First-principles data

PBEsol+DMFT gives Nb substituting for Ta in TaCoNiAl (F-43m) (1 in 8) a largest persistent d-electron local moment in the paramagnet of 0.388 Bohr magnetons and a largest instantaneous d-electron local moment of 1.717 Bohr magnetons.
r2SCAN gives Cd2ZnNAs (P21/m) an atomic volume of 18.0 Å^3/atom.
LDA predicts that a neutral scandium vacancy defect (site 4 of 4) in Al2InN7Sc4 (Cm, #8) (42-atom supercell) (remark: doubtful: the moment doesn't fit the electron count, so bands are partly filled on this k-mesh) has a net spin magnetisation per cell of 0.593 Bohr magnetons and a maximum local spin moment of 0.147 Bohr magnetons.
GW (G₀W₀@r2SCAN) predicts that Ba3Nb2O9Sr (P-3m1, #164) has a calculated maximum bandgap in the neighbourhood of the Fermi energy of 4.761 eV and a calculated HOMO-LUMO energy gap ΔEHL of 4.761 eV.
HSE12 gives a (100) slab of ordered In0.5Al0.5Se (I4/mcm, #140) (t_film = 4.1 Å) a calculated minimum direct band gap of 0.630 eV.
HSE06 predicts that a (110) slab of MnMoV2 (F-43m, #216) (t_film = 8.3 Å) has a calculated electronic band gap of 0.00 eV.
HSE06 gives a substitutional antimony impurity at the vanadium site in O4TiV (Pca2_1, #29) (1 out of 8) a net spin magnetisation per cell of 8 Bohr magnetons and a maximum local spin moment of 1.593 Bohr magnetons.
MACE-MPA-0 (machine-learned potential) gives a substitutional oxygen impurity at the carbon site in CHfNTa (P3m1, #156) (1 out of 9) a substitutional energy of -2.42 eV.